Simulation summary

Cd5SeS4 (space group I-4, tetragonal) by DFT (r2SCAN) → net magnetic moment μ 0.00 Bohr magnetons per atom
Al4SiO8 (space group C2/m) by r²SCAN+rVV10 → net magnetic moment μ 0.00 Bohr magnetons per atom
lithium tin selenide (Li2SnSe3) (space group Cc, monoclinic) by hybrid DFT (HSE06) → net magnetic moment μ 0.00 Bohr magnetons per atom
lanthanum indium oxide (La3In5O12) (space group Ia-3d, cubic) by r²SCANh → net magnetic moment μ 0.00 Bohr magnetons per atom
yttrium palladium arsenide (YPd5As) (space group P4/mmm, tetragonal) by DFT (r2SCAN) → net magnetic moment μ 0.00 Bohr magnetons per atom
erbium gallium telluride (Er2GaTe) (space group Cmcm, orthorhombic) by DFT (r2SCAN) (remark: 4f moments left out) → net magnetic moment μ 0.00 Bohr magnetons per atom
copper mercury aluminum sulfide (CuHg2AlS4) (space group I-42m, tetragonal) by DFT (r2SCAN) → net magnetic moment μ 0.00 Bohr magnetons per atom
HgTeSe2 (space group P21) by HSE06+D3 → net magnetic moment μ 0.00 Bohr magnetons per atom
MgHgTeSe (space group R3m, rhombohedral) by r²SCAN+rVV10 → net magnetic moment μ 0.00 Bohr magnetons per atom
Ga4Sb2O9 (space group Pbam) by DFT (r2SCAN) → net magnetic moment μ 0.00 Bohr magnetons per atom
Mo11Cr5 intermetallic (space group Pm, monoclinic) by DFT (r2SCAN) → net magnetic moment μ 0.02 Bohr magnetons per atom
WPd2 intermetallic (space group Immm, orthorhombic) by DFT (PBEsol) → net magnetic moment μ 0.00 Bohr magnetons per atom
scandium gold germanide (ScAuGe) (space group P6_3mc, hexagonal) by DFT (r2SCAN) → net magnetic moment μ 0.00 Bohr magnetons per atom
tantalum sulfide (Ta2S) (space group P4/nmm, tetragonal) by vdW-DF3-opt2 → net magnetic moment μ 0.00 Bohr magnetons per atom
Ho2Sc (space group R-3m) by DFT (r2SCAN) (remark: 4f moments left out) → net magnetic moment μ 0.00 Bohr magnetons per atom
EuRhIn2 intermetallic (space group Cmcm, orthorhombic) by DFT (r2SCAN) → net magnetic moment μ 1.73 Bohr magnetons per atom